Computed values

We ran r2SCAN on C_i× in Hf2InN (P6_3/mmc, #194) (simulation box of 32 atoms) and found that its largest shift of a host atom is 2.222 Å.
When Au_Si in Cr3Si-type Nb3Si (sublattice concentration 1/8) is calculated with r²SCAN-L (remark: doubtful: it includes the strain energy of another functional's geometry), the substitution energy is 1.06 eV.
We ran PBEsol on In_Ga× in NaIn2GaF6 (Fm-3m, #225) (40-atom cell, chemical potentials of the pure elements) and found that its formation energy is 1.00 eV.
We ran SOGGA on Sr2Pt3Ga4Sn (P-4m2, #115) and found that its density of states within about 0.4 eV of the Fermi level is 0.467 states/eV per atom.
When the (001) facet of Ti3Nb2 (I4/mmm, #139) (14.5 Å thick film) is calculated with r2SCAN, the surface energy is 1.73 J/m2.
When P_O (4-fold site) in perovskite LaLuO3 (sublattice concentration 1/24) is calculated with r²SCAN+D3(BJ)-ATM, the net spin moment of the cell is 1 μB and the largest spin moment on one atom is 0.475 μB.
We ran PET-OMat-S (machine-learned potential) on Lu substituting for Ti in Ti3Sn (Pm-3m) (1 in 24) and found that its substitution energy is 0.47 eV.
We ran r²SCAN+D3(BJ) on Li2NbO3 (C2/m) and found that its theoretical widest gap near the Fermi level is 2.322 eV and its theoretical gap between filled and empty levels is 0.723 eV.
When ZrSnS4 (C2/c, #15) is calculated with LDA (remark: doubtful: it includes the strain energy of another functional's geometry), the formation energy is -1.03 eV/atom.
When ordered AgTe0.25Se0.25S1.5 (P1, #1) is calculated with PBEsol, the electron effective mass is 0.50 m_e.
When NbCu2Zn3 (P4/mmm, #123) is calculated with MACE-MPA-0 (machine-learned potential) (remark: doubtful: it relaxed to a cell whose proportions differ from the given one's by over 8%), the volume is 14.0 Å³/atom.
When Sb_i× in ordered In0.75Al0.25P0.5Sb0.5 (Fmm2, #42) (32-atom cell, chemical potentials of the pure elements) is calculated with r²SCAN+SOC (remark: doubtful: it includes the strain energy of another functional's geometry), the formation energy is 3.09 eV.